DFT results

In₂Al₂P₃Bi (space group No. 38) by GGA-PBEsol => lowest Γ-point phonon frequency excluding acoustic modes (imaginary reported as negative) 32.75 cm⁻¹, average lattice thermal conductivity at room temperature 9.031 W m⁻¹ K⁻¹, κ_l,avg (300 K, no isotope scattering) 9.038 W m⁻¹ K⁻¹
NaLaTe2 (space group R-3m) by PET-OMat-S+D3(BJ) (machine-learned potential) => lowest Γ-point phonon frequency excluding acoustic modes (imaginary reported as negative) 91.28 cm⁻¹
NbOFBr2 (space group C2) by rVV10 => lowest Γ-point phonon frequency excluding acoustic modes (imaginary reported as negative) 44.38 cm⁻¹
Mg3La (space group Pm-3m) by HSEsol => lowest Γ-point phonon frequency excluding acoustic modes (imaginary reported as negative) 127.9 cm⁻¹
HgNaSbSe₄ (space group No. 82) by GGA-PBEsol => lowest Γ-point phonon frequency excluding acoustic modes (imaginary reported as negative) 21.90 cm⁻¹
Ca₂PSb₂ (space group No. 71) by GGA-PBEsol => lowest Γ-point phonon frequency excluding acoustic modes (imaginary reported as negative) 70.54 cm⁻¹
NaBiSn2O6 (space group Imm2) by MACE-MPA-0 (machine-learned potential) => lowest Γ-point phonon frequency excluding acoustic modes (imaginary reported as negative) -72.25 cm⁻¹
1T-tantalum diselenide (space group No. 164), +1.6% [112̄0] uniaxial strain, lateral dimensions fixed by HSE06+D3(BJ) => lowest Γ-point phonon frequency excluding acoustic modes (imaginary reported as negative) 159.9 cm⁻¹